We ran r²SCAN on trigonal Rb3SrZn2F9 (P-3m1, trigonal) and found that its average Bader volume of Rb is 24.1 Å³, its average Bader volume of Sr is 15.9 Å³, its average Bader volume of Zn is 8.6 Å³ and its average Bader volume of F is 14.8 Å³.
When YSc2RhAl3Si2 (Amm2) is calculated with r²SCAN, the average Bader volume of Y is 14.9 Å³, the average Bader volume of Sc is 11.6 Å³, the average Bader volume of Rh is 32.8 Å³, the average Bader volume of Al is 9.9 Å³ and the average Bader volume of Si is 29.5 Å³.
We ran r2SCAN+U+rVV10 on monoclinic Al2TiCl8 (C2/c, monoclinic) and found that its average Bader volume of Al is 4.6 Å³, its average Bader volume of Ti is 12.1 Å³ and its average Bader volume of Cl is 32.4 Å³.
We ran r2SCAN+rVV10 on monoclinic CsRbSnS3 (C2/m, monoclinic) and found that its average Bader volume of Cs is 40.0 Å³, its average Bader volume of Rb is 28.9 Å³, its average Bader volume of Sn is 18.9 Å³ and its average Bader volume of S is 38.1 Å³.
We ran r²SCAN on tetragonal Zr2PdH2 (I4/mmm, tetragonal) and found that its average Bader volume of Zr is 14.4 Å³, its average Bader volume of Pd is 23.2 Å³ and its average Bader volume of H is 6.3 Å³.
When Sr3P2 (Ia-3) is calculated with r2SCAN+rVV10, the average Bader volume of Sr is 23.6 Å³ and the average Bader volume of P is 53.8 Å³.
We ran r2SCAN+rVV10 on triclinic C16H12AgClN2O4S (P-1, triclinic) and found that its average Bader volume of Cl is 5.4 Å³.
We ran r²SCAN on monoclinic MgIn3Sn (P21/c, monoclinic) and found that its average Bader volume of Mg is 8.1 Å³, its average Bader volume of In is 28.7 Å³ and its average Bader volume of Sn is 34.1 Å³.
When tetragonal Ti4CoIn3 (P4/mmm, tetragonal) is calculated with r²SCAN, the average Bader volume of Ti is 12.9 Å³, the average Bader volume of Co is 17.7 Å³ and the average Bader volume of In is 23.9 Å³.
We ran r2SCAN+rVV10 on tetragonal Hg4Te2SeS (I-42m, tetragonal) and found that its average Bader volume of Hg is 28.1 Å³, its average Bader volume of Te is 38.1 Å³, its average Bader volume of Se is 31.6 Å³ and its average Bader volume of S is 27.1 Å³.
When Sc2TaRu3 (P4/mmm) is calculated with r²SCAN, the average Bader volume of Sc is 10.0 Å³, the average Bader volume of Ta is 13.2 Å³ and the average Bader volume of Ru is 21.2 Å³.
We ran r²SCAN on tetragonal MoNi3Pt12 (P4/mmm, tetragonal) and found that its average Bader volume of Mo is 11.9 Å³, its average Bader volume of Ni is 10.0 Å³ and its average Bader volume of Pt is 15.9 Å³.
We ran r²SCAN on triclinic NaBi3V2O10 (P1, triclinic) and found that its average Bader volume of Na is 8.8 Å³, its average Bader volume of Bi is 19.1 Å³, its average Bader volume of V is 7.6 Å³ and its average Bader volume of O is 15.9 Å³.
When orthorhombic Y2RhCu3 (Fmmm, orthorhombic) is calculated with r²SCAN, the average Bader volume of Y is 15.4 Å³, the average Bader volume of Rh is 24.9 Å³ and the average Bader volume of Cu is 18.3 Å³.
We ran r²SCAN on orthorhombic ZrPdZn (Immm, orthorhombic) and found that its average Bader volume of Zr is 14.7 Å³, its average Bader volume of Pd is 20.3 Å³ and its average Bader volume of Zn is 14.9 Å³.
When orthorhombic Sc2Mn3Ge (Ama2, orthorhombic) is calculated with r²SCAN, the average Bader volume of Sc is 12.1 Å³, the average Bader volume of Mn is 17.9 Å³ and the average Bader volume of Ge is 22.7 Å³.
When BaAgCuF6 (C2) is calculated with r2SCAN+U, the average Bader volume of Ag is 15.6 Å³, the average Bader volume of Ba is 25.7 Å³, the average Bader volume of Cu is 9.2 Å³ and the average Bader volume of F is 15.4 Å³.
When tetragonal HfNi15Si4 (P4/mmm, tetragonal) is calculated with r²SCAN, the average Bader volume of Hf is 11.5 Å³, the average Bader volume of Ni is 10.8 Å³ and the average Bader volume of Si is 10.9 Å³.
When TlNdAg2S3 (Pnma) is calculated with r²SCAN, the average Bader volume of Tl is 28.7 Å³, the average Bader volume of Ag is 19.6 Å³, the average Bader volume of Nd is 18.9 Å³ and the average Bader volume of S is 26.6 Å³.
We ran r²SCAN on monoclinic Hf3CoSi3 (C2/m, monoclinic) and found that its average Bader volume of Hf is 14.4 Å³, its average Bader volume of Co is 13.7 Å³ and its average Bader volume of Si is 18.1 Å³.
We ran r²SCAN on tetragonal ScCr2Pd9 (P4/mmm, tetragonal) and found that its average Bader volume of Sc is 9.7 Å³, its average Bader volume of Cr is 10.8 Å³ and its average Bader volume of Pd is 16.6 Å³.
When Sc9Al3O2 (P-3m1) is calculated with r²SCAN, the average Bader volume of Sc is 13.5 Å³, the average Bader volume of Al is 35.3 Å³ and the average Bader volume of O is 12.0 Å³.
We ran r²SCAN on Ge2B2O5 (P1) and found that its average Bader volume of Ge is 19.8 Å³, its average Bader volume of B is 1.3 Å³ and its average Bader volume of O is 13.4 Å³.
When beta-KrF2 (P42/mnm) is calculated with r2SCAN+rVV10, the average Bader volume of Kr is 24.6 Å³ and the average Bader volume of F is 16.4 Å³.